First-principles data

In₅P₂As₃ in Imm2
functional: GFN1-xTB (tight binding)
volume: 27 Å³/atom

GeSi₇ in R3m, under uniaxial strain of -3% in the [0001] direction
functional: PET-OMat-S (machine-learned potential)
volume: 20 Å³/atom